* cubic Au (space group Fm-3m, #225), zirconium replacing gold at the 60-degree (1/2)⟨110⟩ dislocation, dislocation with b = 1/2⟨110⟩ lying along ⟨110⟩ in the (111) slip plane, defect–image distance 8.7 Å along the line: GGA-PBEsol Zr nearest-neighbour distance at the dislocation core 2.81 Å, Löwdin charge on Zr at the dislocation core -0.04 e, distance of the lowest-energy site from the dislocation core centre 3.9 Å, Voronoi excess volume of its most favourable core site before segregation 4.7 %